First-principles data

* otherwise adsorbate-free Si(001)-(2×1), reaction CH3* + H* → CH4(g) (recombinative desorption) at facing atoms of two dimer rows (Si-CH3 and Si-H), 2.36 nm² simulation cell: HSE06-D3(BJ)//r²SCAN+rVV10 (remark: r2SCAN+rVV10 missed its lab check on barriers; a bare dimer is flat rather than buckled in some state; a state with two lone dangling bonds may have a lower, spin-polarized form) Ea 2.94 eV, reverse activation energy from the adsorbed products 1.40 eV
* α-cristobalite SiO2(101) with single silanols (one OH per surface Si) at 4.9 per nm², reaction O-Hf(C5H5)(NMe2)2* + H2O + H2O → O-Hf(C5H5)(NMe2)(OH)* + HNMe2 + H2O (co-reactant's ligand exchange; following O-H* + HfCp(NMe2)3 → O-Hf(C5H5)(NMe2)2* + HNMe2; the grafted Hf is bonded to one O of the surface), 1.63 nm² simulation cell: rev-vdW-DF2//r²SCAN+rVV10 (remark: r2SCAN+rVV10 missed its lab check on barriers) energy barrier measured from the adsorbed state 0.04 eV, transition state energy with respect to the isolated reactants -0.46 eV, reverse activation energy from the adsorbed products 0.81 eV, overall activation energy, largest rise from any state to a later one, with desorption included 0.76 eV